Computed values

When the etch step (*Ge)(*GeH)2Ge(OH) + H2O(g) → (*GeH)2Ge(OH)2 + *GeH (H2O breaking the Ge-Ge back bond) on Ge(110), with one H on each top Ge atom (1.36 nm² cell) is calculated with r2SCAN+rVV10, the change in outward dipole moment per cell from the initial surface to the adsorbed products is 0.07 e Å.
We ran r2SCAN on r2SCAN+rVV10 geometries on an N atom (bonded to C and Ta) of intact adsorbed Ta(NtBu)(NEt2)3 on bare, unpassivated (0001) surface of the α polymorph of Al2O3 (coverage 0.73 per nm²) (remark: partly dissociated, with a bond stretched by over 18%) and found that its atoms-in-molecules (AIM) charge on N in the ground state is -1.21 e, its Bader charge on N in the core-hole state, including the charge of the hole is -1.10 e and its Bader electron gain ΔN of the adsorbate in response to core ionization (overestimates the transferred charge) is 0.17.
When Zn_{Sn} in rutile SnO2 (net spin 3 μB at charge +1 and 2 μB at charge 0) is calculated with r²SCAN (remark: the same atoms are lower as another defect; one charge would lose its carrier to a band), the generalized coordinate change ΔQ, charge states +1/0 is 0.86 amu^½ Å and the largest atomic displacement between the +1 and 0 charge states is 0.05 Å.
When Pt (Fm-3m) (in tension along [111], other stresses relaxed) is calculated with r²SCAN (remark: a lower, probably false magnetic state was set aside; past the first instability in r2SCAN), the lowest vibrational frequency of a small supercell strained 5% in tension (rigid translations removed, imaginary shown as negative) is 1.49 THz, the lowest vibrational frequency of a small supercell strained 7.5% in tension (rigid translations removed, imaginary shown as negative) is 1.05 THz, the lowest vibrational frequency of a small supercell strained 12.5% in tension (rigid translations removed, imaginary shown as negative) is -1.06 THz and the lowest vibrational frequency of a small supercell strained 20% in tension (rigid translations removed, imaginary shown as negative) is -2.05 THz.
When a C atom (in CH2In; bonded to 2 H and In) of the adsorbed product of the step O-InMe2* → O-In(CH2)* + CH4 (earlier: InMe3 binds at O-H and loses Me as CH4) on α-cristobalite SiO2(101) slab with single (Q3) silanols at a coverage of 4.9 nm⁻² (coverage 0.61 per nm²) is calculated with PBEsol ΔSCF on r2SCAN+rVV10 geometries (remark: its lab check passed, but had no case like this; the product may have lower forms), the BE(C 1s) relative to E_vac of the surface prior to adsorption (single-line experimental calibration) is 288.62 eV.
We ran HSE06 ΔSCF on r2SCAN geometries on Bi_{La} in hexagonal La2O3 (P-3m1) (charge +2, on the O site with 4 La at 2.37 to 2.45 Å, atom: O with 1 Bi at 2.21 Å and 5 La at 2.65 to 3.25 Å, 2.2 Å from the defect) (remark: such values missed their lab check) and found that its O 1s binding energy shift with respect to the corresponding site in the pristine bulk is 0.95 eV and its O 1s core-level binding energy shift relative to the average over O sites in the perfect crystal is 0.69 eV.
We ran r2SCAN on r2SCAN+rVV10 geometries on a surface Mo atom (bonded to 2 O and 10 Mo, and to Co of the adsorbate; 1.0 Å below the adsorbate-free surface's top heavy atom) beside reacted dicobalt hexacarbonyl tert-butylacetylene (rearranged) on Mo(110)-(2×1) with 0.5 ML of O in threefold hollow sites (coverage 0.55 per nm²) (remark: other products may be lower) and found that its atoms-in-molecules (AIM) charge on Mo in the ground state is 0.63 e and its Bader charge on Mo in the core-hole state, including the charge of the hole is 0.16 e.
We ran HSE on diffusion of the Sn_{Ge}-V_{Ge} complex in argutite (GeO2) (path: the lowest for long-range travel along one line, charge -4) (remark: a rival form or path lies close; not checked against measurements) and found that its lowest eigenvalue of the saddle-point elastic dipole tensor relative to the orientation-averaged ground state (positive for lattice expansion) is -11.9 eV, its intermediate principal value of the saddle-point elastic dipole tensor relative to the orientation-averaged ground state (positive = expansive) is -7.0 eV and its highest principal value of the activation elastic dipole tensor (saddle point minus orientation-averaged ground state, positive for expansion) is 20.9 eV.
When a C atom (in C5H7O2, which has no bond to the surface; bonded to 3 H and C; one of 2 alike) of reacted acetylacetone (enol) (split into C5H7O2 (with no bond to the surface) and H (on N)) on NH2- and NH-covered beta-phase Si3N4(0001) (6.0 and 6.0 per nm², respectively) (coverage 0.67 per nm²) is calculated with PBEsol ΔSCF on r2SCAN+rVV10 geometries (remark: not checked against measurements; other products may be lower), the core-level C 1s binding-energy shift relative to C bonded to 3 H and C in gaseous Hacac, a mean over 2 such atoms is -2.12 eV.
We ran HSE06 on r2SCAN+rVV10 geometries on 2H-WS2 (P63/mmc) with I on 6.25% of the S sites (2.3×10²¹ cm⁻³) (bulk layered crystal, periodic array of neutral dopants, at the undoped r2SCAN+rVV10 lattice, no spin-orbit coupling) (remark: not checked against measurements) and found that its calculated host E_g without dopants is 1.576 eV.
When Ru_{Zr} in baddeleyite (ZrO2) (charge -1, spin 1/2, about C1 symmetry, nucleus: Zr with 7 O at 2.05 to 2.27 Å, 3.17 Å from the atom with the most spin) is calculated with r2SCAN on HSE06 geometries (remark: not checked against measurements), the quadrupole interaction constant eQV_zz/h for zirconium-91 is -20.6 MHz.
When the B_{Si}-N_{O} complex in hafnon (HfSiO4) (charge -1, spin 1/2, about Cs symmetry, nucleus: O with 1 Si at 1.62 Å and 2 Hf at 2.11 to 2.25 Å, 2.86 Å from the atom with the most spin, mean of 2 alike) is calculated with PBEsol on HSE06 geometries, the ¹⁷O isotropic hyperfine coupling constant is -1.90 MHz, the A_dip(¹⁷O) (A∥ = A_iso + 2A_dip) is -1.85 MHz and the Voronoi spin population of the atom is 0.010 electrons.
We ran r2SCAN on r2SCAN+rVV10 geometries on the reaction Zn-O + H2 → Zn-H + H-O of one molecule with one Zn-O bond in amorphous ZnSnO3 (at one 2 Å bond picked for a low transition state, with the attacked Zn bonded to 4 O, and the leaving O to 1 Zn and 2 Sn at angles of 102° and 117° to the bond) (remark: barely checked against measurements; a learned potential made the glass; other bonds change too; probably about 0.2 eV too low, to judge by coupled cluster on molecules; the search is unsure in glasses with a metal; reducing the cations instead may be far more favourable) and found that its transition-state energy relative to the gas-phase molecule and pristine glass is 0.93 eV and its transition-state energy above the molecule's lowest state beside the bond is 0.27 eV.
When Cr_{B} in B1 N1 (F-43m) (charge 0, spin 3/2, about C2v symmetry, nucleus: N with 4 B at 1.53 to 1.57 Å, 3.99 Å from the atom with the most spin, mean of 2 alike) is calculated with PBEsol on HSE06 geometries, the a_iso(¹⁴N) is 2.81 MHz, the nitrogen-14 anisotropic hyperfine parameter (A∥ − a)/2 is 0.28 MHz, the quadrupolar coupling constant C_Q for nitrogen-14 is -0.54 MHz and the Voronoi spin population of the atom is 0.012 electrons.
When an Al atom (bonded to 3 O at 1.79 to 1.94 Å; 1.6 Å from the defect's centre; 4.1 Å into the amorphous Al2O3 from the interface) at an O vacancy (charge 0; 3.0 Å into the amorphous Al2O3 from the interface) in a stack of amorphous ZrO2 on amorphous Al2O3 is calculated with PBEsol ΔSCF on HSE06 geometries (remark: atoms' shifts narrowly missed their lab check; one small model of the interface; the frozen core made Al's shifts 12% off in test molecules), the Al 2p binding energy shift with respect to the same atom without the defect is -1.01 eV, the Al 2p chemical shift due to initial-state effects, relative to the same atom in the defect-free system is -0.30 eV and the final-state (screening) contribution to the Al 2p binding energy shift relative to the same atom in the defect-free structure is -0.71 eV.
We ran r²SCAN on an O atom (bonded to 3 In; 3.71 Å from the defect) at interstitial H (charge -1; as H on metal; nearest metals In at 1.8 Å, Ga at 2.1 Å, In at 2.7 Å, In at 2.9 Å and In at 3.3 Å) in a-In-Ga-O (cation ratio In:Ga = 3:1) (remark: not checked against measurements; a learned potential made the glass; usually not the lowest form at this charge; without the cell's charged background, about 0.2 eV higher per unit of positive charge; with the core hole its sign may differ) and found that its initial-state ΔBE(O 1s) vs. the O mean in the defect-free film is -0.46 eV and its initial-state chemical shift of the O 1s XPS binding energy from the same atom's defect-free value is 0.09 eV.
We ran GGA-PBEsol on interstitial B at the coincidence interface of tetragonal MoSi2(110) with N-terminated WC-type TaN(0001) (one solute atom per 0.71 nm², matched at 4:9 surface cells, rotated by 0.1°, TaN strained by 2.8% and 2.5%) (remark: not checked against measurements; an idealized interface, with no sites tried inside the TaN) and found that its lowest segregation energy relative to an interstitial site in bulk MoSi2 (negative = favored) is -2.64 eV.
We ran r²SCAN on an O vacancy with added 2 F near the interface of SiO2 on Si(001) (model 3) (0.3 Å into the Si from interface 1) (remark: one site in one model; includes a wider rearrangement of the stack; not checked against measurements) and found that its energy of passivation with F2 molecules as the source or sink of atoms (E_F midway between the Si VBM and CBM, negative if exothermic) is -8.37 eV and its passivation reaction energy (negative if exothermic) from 2 HF, releasing H2 (Fermi level at mid-gap of Si) is -2.73 eV.
We ran rev-vdW-DF2 on an ordered monolayer of the alkyne C12H5F17 (R-C≡CH → RCC* + ½ H2, R = 1H,1H,2H,2H-perfluorodecyl) on (111) face of bare iridium (2.24 molecules per nm², 1 per cell) and found that its number of gauche defects in the chains is 0 per cell, its mean number of surface anchoring bonds is 4 per molecule and its bond length ⟨r(C_mol–Ir_surf)⟩ is 2.06 Å.
When the ligand transfer F* + HCl → Cl* + HF, which hands Cl to a top Al atom (originally bonded to 6 F) on 6-fold site of α-AlF3(01-12) (1.92 nm² cell) is calculated with ωB97M-V//r2SCAN+rVV10 (remark: not checked against measurements), the E(most strongly bound state found) − E(separated reactants) is -1.19 eV and the ΔE_r from the lowest-energy bound state found to the separated products is 1.51 eV.
When an O atom (bonded to 2 In and 1 Zn at 1.91 to 2.08 Å) in a-InGaZnO (In:Ga:Zn = 1:3:6) (defect-free, quenched sample 8) is calculated with r2SCAN with semicore states (remark: such values missed their lab check; a learned potential made the glass), the ¹⁷O quadrupole coupling constant (C_Q) is 4.60 MHz.
We ran PBE0-D3(BJ)/SMD//B3LYP-D4 with 12 explicit outer waters on the reaction [WO2(C2HO4)(C2H2O4)(OH)(H2O)](aq) ⇌ [WO2(C2HO4)(C2O4)(H2O)]⁻(aq) + H2O + H⁺(aq) (ligand, in any protonation state: oxalate) (remark: the same calculation in ωB97M-V/SMD missed its lab check; the method's mean absolute error on like measurements is 2.2 log units; a species may have a lower form) and found that its acid dissociation constant (pKa) at 25 °C is -5.9.
When a Ga atom (bonded to 4 O; 3.53 Å from the defect) at an O vacancy holding one H (charge +1; as H on metal; the missing O was bonded to 3 Ga; nearest metals Ga at 1.8 Å, Ga at 2.3 Å, Ga at 3.1 Å, Zn at 3.1 Å and Ga at 3.5 Å) in a-Ga-Zn-O (cation ratio Ga:Zn = 5:1) is calculated with LAK on r2SCAN geometries (remark: such values missed their lab check; a learned potential made the glass), the C_Q(⁷¹Ga) is -22.5 MHz.
When C on O's site next to interstitial H in HfZrO4 (Pc) (on the O site with 2 Hf + 1 Zr neighbours at a mean 2.11 Å, net spin 1 μB at charge +2 and 0 μB at charge +1, in a metastable form at charge +1) is calculated with HSE (remark: it has rearranged away from the named sites; one charge is never the lowest (negative U); the host also self-traps holes; such energies were too low in their lab check), the E_em^vert (h⁺ capture, initial q = +1) is 1.27 eV and the vertical optical ionization energy, hole to the valence band, initial charge state +2 is 3.48 eV.